Calculated properties

Q: What does vdW-DF2 give for NaCl-type SrO?
A: The transverse optical phonon frequency at the Γ point is 203 1/cm.
As measured, SrO (Fm-3m) has a zone-centre TO phonon of 227 cm⁻¹.